formula, symmetry, system, theory, result
LiLa2RuO6, P21/c, -, "r2SCAN with the gap of HSE06, with independent particles", "imaginary part of the film's refractive index at 365 nm 0.22; n (film, λ = 365 nm) 2.50"
SrMg4Ge2, P42/mnm, -, DFT-r2SCAN, G 34 GPa; Young's modulus E 82 GPa
orthorhombic Pd2Ag, No. 71, -, DFT-r2SCAN, magnetization M 0.0 μB per atom
tetragonal La5Si3O, No. 140, (112)-oriented surface, DFT-r2SCAN, electron work function 2.4 eV
rhombohedral ZrGeO3, No. 148, -, r2SCAN+U+rVV10, "phonon thermal conductivity κ_ph in the direction where it is highest, from the Boltzmann equation with r2SCAN+U at 300 K 8.38 W/(m K)"
Ba2MgIn3, Cm, -, r2SCAN+rVV10, G 22 GPa; Young's modulus E 54 GPa
orthorhombic V12Ge3Sb, No. 47, -, "r2SCAN, with independent particles", "imaginary part of the film's refractive index at 193 nm 2.08; n (film, λ = 193 nm) 1.89; thickness needed to block 193 nm light to OD 3 51 nm"
PbAu2F8, P-1, "temperature: 300, mass of: Pb, mass: 118.7", "Boltzmann equation in r2SCAN+rVV10, with Pb's mass set to 118.7", "relative coherence contribution to the lattice thermal conductivity at 300 K (BTE, r2SCAN, one element's mass changed) 11.99 %; four-phonon contribution to the total scattering rate of heat-carrying phonons at 300 K with one element's mass modified (BTE, r2SCAN) 12.6 %; phonon mean free path at 50% cumulative lattice thermal conductivity at 300 K (BTE, r2SCAN, one element's mass changed) 14.1 nm; lattice thermal conductivity along the a axis at 300 K from the Boltzmann transport equation in r2SCAN with the atomic mass of one element changed 2.05 W/(m K); r2SCAN lattice thermal conductivity κ_lat in the b direction at 300 K from the Boltzmann transport equation with one element's mass altered 1.34 W/(m K); c-axis lattice thermal conductivity at 300 K from the Boltzmann transport equation in r2SCAN with the atomic mass of one element altered 2.11 W/(m K)"